With DFT (PBE), we obtain for tetragonal O₆RuSr₂Ti in I4/m, no. 87 (-0.5% biaxial strain in the (001) plane) a V/N of 12.2 Å³/atom.

Calculations on rhombohedral Bi₂CoTe₄ in R3̄m, no. 166 with rev-vdW-DF2 yield a V/N of 29.0 Å³/atom.